DFT results

Calculations on the ligand transfer F* + BCl3 → Cl* + BFCl2, which hands Cl to a top Al atom (originally bonded to 3 N and 3 F) on F-covered AlN(0001) having three F atoms for each four uppermost Al (periodic surface cell, 1.33 nm² in area) with ωB97M-V//r²SCAN+rVV10 (remark: r2SCAN+rVV10 missed its lab check on barriers; a higher saddle may lie on the way; a more strongly bound state lies off this path; the polar slab has an unscreened field) yield a largest cumulative energy rise from any state to a later one on the reaction and desorption pathway of 1.80 eV.